* Mg2Sc6N (Fm-3m): MACE-MPA-0 (machine-learned potential) Hill shear modulus 26.00 GPa, Hill-averaged Young's modulus 68.71 GPa, elastic constant C11 75.15 GPa, elastic constant C12 58.44 GPa, elastic constant C44 52.97 GPa, Poisson's ratio (Voigt–Reuss–Hill average) 0.321
* V2BC (Amm2, No. 38): PET-MAD-S 1.6 (machine-learned potential) Hill shear modulus 226.8 GPa, Hill-averaged Young's modulus 535.3 GPa, Poisson's ratio (Voigt–Reuss–Hill average) 0.180, polycrystalline longitudinal sound velocity 9.774 km s⁻¹, transverse acoustic velocity vT in polycrystalline form 6.105 km s⁻¹, Debye temperature ΘD from the average sound velocity 980.9 K
* Li2HgSiSe2Te2 (Fmm2, No. 42): PBEsol Hill shear modulus 12.05 GPa, Hill-averaged Young's modulus 32.09 GPa, Poisson's ratio (Voigt–Reuss–Hill average) 0.332, polycrystalline longitudinal sound velocity 3.051 km s⁻¹, transverse acoustic velocity vT in polycrystalline form 1.531 km s⁻¹
* PtAu3Al8 (Pm-3m, No. 221): HSE06 Hill shear modulus 40.81 GPa, Hill-averaged Young's modulus 109.8 GPa, Poisson's ratio (Voigt–Reuss–Hill average) 0.345, polycrystalline longitudinal sound velocity 4.726 km s⁻¹, transverse acoustic velocity vT in polycrystalline form 2.300 km s⁻¹, Debye temperature ΘD from the average sound velocity 293.7 K
* MgCu2SnSeTe3 (Cm, No. 8): PBEsol Hill shear modulus 18.37 GPa, Hill-averaged Young's modulus 49.25 GPa, Poisson's ratio (Voigt–Reuss–Hill average) 0.340, polycrystalline longitudinal sound velocity 3.726 km s⁻¹, transverse acoustic velocity vT in polycrystalline form 1.833 km s⁻¹, Debye temperature ΘD from the average sound velocity 202.3 K
* MgLu3O (Pm-3m, No. 221): PBEsol Hill shear modulus 56.55 GPa, Hill-averaged Young's modulus 137.9 GPa, elastic constant C11 149.9 GPa, elastic constant C12 48.06 GPa, elastic constant C44 60.67 GPa, Poisson's ratio (Voigt–Reuss–Hill average) 0.220
* RbVOBr2Cl2 (C2, No. 5): SOGGA Hill shear modulus 3.87 GPa, Hill-averaged Young's modulus 9.74 GPa, highest Γ-point phonon frequency of the simulation cell 1040 cm^-1, RbVOBr4–RbVOCl4 mixing energy (C2 endmembers as reference) 3.470 meV atom⁻¹, Poisson's ratio (Voigt–Reuss–Hill average) 0.261, polycrystalline longitudinal sound velocity 1.886 km s⁻¹
* Ti2CrH2 (I4/mmm, No. 139): SevenNet-l3i5 (machine-learned potential) Hill shear modulus 44.32 GPa, Hill-averaged Young's modulus 120.1 GPa, elastic constant C11 258.8 GPa, elastic constant C12 146.6 GPa, elastic constant C13 142.6 GPa, elastic constant C33 121.1 GPa
* Cd2ZnS2Te (P3m1, No. 156): PET-OMAD-S (machine-learned potential) Hill shear modulus 18.26 GPa, Hill-averaged Young's modulus 49.17 GPa, elastic constant C11 77.15 GPa, elastic constant C12 38.39 GPa, elastic constant C13 37.66 GPa, elastic constant C33 101.5 GPa
* LaTlSSe (P-6m2, No. 187): SevenNet-l3i5 (machine-learned potential) Hill shear modulus 15.00 GPa, Hill-averaged Young's modulus 39.58 GPa, elastic constant C11 65.04 GPa, elastic constant C12 28.68 GPa, elastic constant C13 23.84 GPa, elastic constant C33 50.23 GPa
* K3AgCl4 (Cmmm): optB88-vdW Hill shear modulus 10.51 GPa, Hill-averaged Young's modulus 28.13 GPa, Poisson's ratio (Voigt–Reuss–Hill average) 0.338, polycrystalline longitudinal sound velocity 3.946 km s⁻¹, transverse acoustic velocity vT in polycrystalline form 1.951 km s⁻¹
* KNa2P (Fm-3m): SevenNet-l3i5+D3(BJ) (machine-learned potential) Hill shear modulus 16.57 GPa, Hill-averaged Young's modulus 41.40 GPa, elastic constant C11 45.78 GPa, elastic constant C12 18.37 GPa, elastic constant C44 18.81 GPa, Poisson's ratio (Voigt–Reuss–Hill average) 0.249